First-principles data

formula & case & functional & remark & binding energy Eb of the hafnium 4f7/2 level with respect to the vacuum level of the surface without adsorbates (calibrated to one measured line) [eV] \\
\hline
clean (-111)-oriented monoclinic HfO2 surface & surface Hf atom (bonded to 6 O, and to O of the adsorbate; 1.1 Å below the adsorbate-free surface's top heavy atom) beside reacted SOCl2 (split into ClOS (on Hf and O) and Cl (on Hf)), coverage 0.76 × 10¹⁴ cm⁻² & HSE06 ΔSCF on r2SCAN+rVV10 geometries & its lab check passed, but had no case like this; its calibration, in a metal, may not carry over; other products may be lower; less sure for a transition metal in a compound & 21.80 \\